According to r2SCAN+SOC, La3Au2Pb4 in C2/m has a mean density of states in a window of roughly ±0.2 eV centred on E$_F$ of 0.450 states/eV per atom.

According to optB88-vdW, tetragonal U$_3$Si has a mean density of states in a window of roughly ±0.2 eV centred on E$_F$ of 2.188 states/eV per atom.

At the DFT (PBEsol) level, MnFe$_4$Co$_3$ in Pmm2 (remark: doubtful) shows a mean density of states in a window of roughly ±0.2 eV centred on E$_F$ of 1.279 states/eV per atom, a spin polarization P close to the Fermi level of 19.80 % and a highest spin moment of any atom of 2.072 Bohr magnetons.

At the DFT (r2SCAN) level, La$_6$In$_2$GaGe in F222 shows a mean density of states in a window of roughly ±0.2 eV centred on E$_F$ of 0.663 states/eV per atom.

According to DFT (PBEsol), Sc$_2$MnMoO$_6$ in R3 (remark: doubtful) has a mean density of states in a window of roughly ±0.2 eV centred on E$_F$ of 0.424 states/eV per atom, a spin polarization P close to the Fermi level of -98.40 % and a highest spin moment of any atom of 3.991 Bohr magnetons.

According to DFT (PBEsol), IrRhSi2 in P21/m (-1% biaxial strain in the (010) plane) (remark: doubtful: the average over energy may be far from the value at the Fermi level itself, and can even change the other way) has a mean density of states in a window of roughly ±0.2 eV centred on E$_F$ of 0.367 states/eV per atom.

According to DFT (r2SCAN), ZrGaCd$_2$ in I4/mmm has a mean density of states in a window of roughly ±0.2 eV centred on E$_F$ of 0.775 states/eV per atom and an average Fermi velocity of 4.521 10⁵ m/s.

According to hybrid DFT (HSE06), Mn$_4$Co$_3$Ni in Amm2 (using the Ti$_4$Co$_3$Ni cell parameters) has a mean density of states in a window of roughly ±0.2 eV centred on E$_F$ of 0.163 states/eV per atom, a spin polarization P close to the Fermi level of 31.06 % and a highest spin moment of any atom of 3.889 Bohr magnetons.